DFT results

Formula & Case & Method & Remark & Result \\
\hline
P42/mnm phase of SnO$_{2}$ in which lead substitutes for 2.08% of the tin atoms (5.7×10²⁰ dopants per cm³) & periodically doped with neutral impurities, r2SCAN cell parameters from before doping, excluding SOC & LAK on r²SCAN geometries & not checked against measurements & ΔE$_{V}$ on doping (host-core aligned) -0.007 eV; remaining spectral weight at the top of the valence band 100 %; VBM weight on Pb 0.0 %; dopant-induced CB edge shift (host-core reference) -0.082 eV; unfolded spectral weight of the conduction band minimum 97 %; Pb share of the CB edge 5.0 % \\
F-43m ZnSe host with indium incorporated at 1.56% of the zinc lattice positions (3.4×10²⁰ cm⁻³) & periodically doped with neutral impurities, r2SCAN cell parameters from before doping, excluding SOC & TASK on r²SCAN geometries & not checked against measurements; its carriers are neither clearly free nor bound & ΔE$_{V}$ on doping (host-core aligned) -0.006 eV; remaining spectral weight at the top of the valence band 99 %; VBM weight on In 0.2 %; valence band edge spin splitting (minority minus majority) 0.006 eV \\
wz-CdSe (P6_3mc) with 2.78% Al substitution on the Cd sublattice, 4.9×10²⁰ cm⁻³ & periodically repeated neutral impurity, at the pure host's r2SCAN+rVV10 lattice constants, SOC not included & TASK on r²SCAN geometries & not checked against measurements & ΔE$_{V}$ on doping (host-core aligned) -0.038 eV; remaining spectral weight at the top of the valence band 92 %; VBM weight on Al 0.0 %; dopant-induced CB edge shift (host-core reference) -0.078 eV; unfolded spectral weight of the conduction band minimum 99 %; Al share of the CB edge 1.2 % \\
AlN (space group P63mc) doped with 1.3×10²¹ cm⁻³ Ga (2.78% of the Al sublattice) & periodically doped with neutral impurities, r2SCAN cell parameters from before doping, excluding SOC & TASK on r²SCAN geometries & not checked against measurements & ΔE$_{V}$ on doping (host-core aligned) 0.016 eV; remaining spectral weight at the top of the valence band 99 %; VBM weight on Ga 1.1 %; dopant-induced CB edge shift (host-core reference) -0.090 eV; unfolded spectral weight of the conduction band minimum 98 %; Ga share of the CB edge 4.9 % \\
In$_{2}$O$_{3}$ (cubic, Ia-3) with 4.17% S occupancy of the O sublattice (1.9×10²¹ cm⁻³) & periodically doped with neutral impurities, r2SCAN cell parameters from before doping, excluding SOC & TASK on r²SCAN geometries & not checked against measurements & ΔE$_{V}$ on doping (host-core aligned) 0.018 eV; remaining spectral weight at the top of the valence band 94 %; VBM weight on S 11 %; dopant-induced CB edge shift (host-core reference) 0.168 eV; unfolded spectral weight of the conduction band minimum 95 %; S share of the CB edge 2.5 % \\
F-43m CdTe host with iodine incorporated at 3.12% of the tellurium lattice positions (4.5×10²⁰ cm⁻³) & periodically repeated neutral impurity, at the pure host's r2SCAN+rVV10 lattice constants, SOC not included & LAK on r²SCAN geometries & not checked against measurements & ΔE$_{V}$ on doping (host-core aligned) -0.053 eV; remaining spectral weight at the top of the valence band 98 %; VBM weight on I 0.7 %; dopant-induced CB edge shift (host-core reference) -0.051 eV; unfolded spectral weight of the conduction band minimum 100 %; I share of the CB edge 1.0 % \\
F-43m InAs host with manganese incorporated at 3.12% of the indium lattice positions (5.6×10²⁰ cm⁻³) & periodically repeated neutral impurity, at the pure host's r2SCAN+rVV10 lattice constants, SOC not included & DFT-r2SCAN & not checked against measurements & ΔE$_{V}$ on doping (host-core aligned) 0.054 eV; remaining spectral weight at the top of the valence band 88 %; VBM weight on Mn 6.6 %; valence band edge spin splitting (minority minus majority) -0.241 eV; dopant-induced CB edge shift (host-core reference) 0.093 eV; unfolded spectral weight of the conduction band minimum 97 % \\
InGaZnO$_{4}$:Sc (R3m, 11.1% substitution on the Ga site, [Sc] = 1.4×10²¹ cm⁻³) & layered Ga/Zn ordering, periodically repeated neutral impurities, r2SCAN lattice of the pure host crystal, spin-orbit coupling not included & HSE06 on r²SCAN geometries & not checked against measurements & ΔE$_{V}$ on doping (host-core aligned) 0.005 eV; remaining spectral weight at the top of the valence band 99 %; VBM weight on Sc 0.3 %; dopant-induced CB edge shift (host-core reference) 0.129 eV; unfolded spectral weight of the conduction band minimum 96 %; Sc share of the CB edge 0.9 % \\
HfS$_{2}$ (P-3m1) with V replacing 4.17% of the Hf atoms, i.e. 6.2×10²⁰ V atoms per cm³ & bulk layered material, ordered neutral dopants, lattice constants fixed at pristine r2SCAN+rVV10 values, SOC neglected & TASK on r²SCAN+rVV10 geometries & not checked against measurements & ΔE$_{V}$ on doping (host-core aligned) 0.023 eV; remaining spectral weight at the top of the valence band 99 %; VBM weight on V 0.2 %; valence band edge spin splitting (minority minus majority) -0.016 eV; dopant-induced CB edge shift (host-core reference) 0.002 eV; unfolded spectral weight of the conduction band minimum 78 % \\
bulk AlSb (F-43m) in which Zn substitutes for 6.25% of the Al (N_Zn = 1.1×10²¹ cm⁻³) & periodically repeated neutral impurity, at the pure host's r2SCAN+rVV10 lattice constants, SOC not included & DFT-r2SCAN & not checked against measurements & ΔE$_{V}$ on doping (host-core aligned) 0.145 eV; remaining spectral weight at the top of the valence band 95 %; VBM weight on Zn 2.5 %; dopant-induced CB edge shift (host-core reference) 0.099 eV; unfolded spectral weight of the conduction band minimum 99 %; Zn share of the CB edge 2.0 % \\
F-43m InSb host with germanium incorporated at 1.56% of the antimony lattice positions (2.3×10²⁰ cm⁻³) & periodically repeated neutral impurity, at the pure host's r2SCAN+rVV10 lattice constants, SOC not included & LAK on r²SCAN geometries & not checked against measurements & ΔE$_{V}$ on doping (host-core aligned) 0.033 eV; remaining spectral weight at the top of the valence band 99 %; VBM weight on Ge 1.6 %; dopant-induced CB edge shift (host-core reference) 0.012 eV; unfolded spectral weight of the conduction band minimum 100 %; Ge share of the CB edge 0.8 % \\
InAs (F-43m) with Y on 1.56% of the In sites (2.8×10²⁰ cm⁻³) & periodic array of neutral dopants, at the undoped r2SCAN+rVV10 lattice, no spin-orbit coupling & TASK on r²SCAN geometries & not checked against measurements & ΔE$_{V}$ on doping (host-core aligned) -0.030 eV; remaining spectral weight at the top of the valence band 98 %; VBM weight on Y 0.8 %; dopant-induced CB edge shift (host-core reference) 0.047 eV; unfolded spectral weight of the conduction band minimum 97 %; Y share of the CB edge 0.2 % \\